Calculated properties

3C-SiC (space group F-43m), Fe on C's site, charge +2, 2 unpaired electrons, Fe relaxed off the site, like an interstitial beside a vacancy | PBEsol (remark: from a small supercell, whose images affect the defect strongly; rough, as it relaxed to another structure than r2SCAN's; that move may be an artifact of one k-point; rough, as its distortion may be an artifact of one k-point; sensitive to a small gap between the defect's levels) | on-site force constant of Fe (softest direction) 15.0 eV/Å² | on-site force constant of Fe (intermediate direction) 21.8 eV/Å² | on-site force constant of Fe (stiffest direction) 22.5 eV/Å²
beta-gallium sesquioxide, Fe(Ga) defect, octahedral Ga site, neutral charge state with 5 unpaired electrons | HSE06 | on-site force constant of Fe (softest direction) 13.2 eV/Å² | on-site force constant of Fe (intermediate direction) 17.7 eV/Å² | on-site force constant of Fe (stiffest direction) 19.2 eV/Å²